Simulation summary

At the RPBE-D3(0) on r2SCAN+rVV10 geometries level, a single Cl2 molecule on suspended graphene with a one-ring hexavacancy whose 6 edge carbons are substituted by nitrogen (remark: r2SCAN+rVV10 missed its lab check on the few such cases measured; partly strain, at r2SCAN+rVV10's lattice constant) shows an ETS − E_sheet − E_gas for permeation of 1.06 eV, a permeation barrier height E(TS) − E(physisorbed) of 1.38 eV and a ΔE‡ (in-pore well → highest point of the path through) of 0.54 eV.
According to r2SCAN+rVV10, one O2 molecule on a suspended pristine bilayer of hexagonal SiO2 (remark: r2SCAN+rVV10 missed its lab check on the few such cases measured) has an ETS − E_sheet − E_gas for permeation of 0.268 eV, an adsorption energy E_ads in the physisorbed state (negative when bound) of -0.131 eV, a potential energy at the intrapore minimum (free-gas limit taken as zero) of -0.239 eV, a permeation barrier height E(TS) − E(physisorbed) of 0.40 eV and a ΔE‡ (in-pore well → highest point of the path through) of 0.51 eV.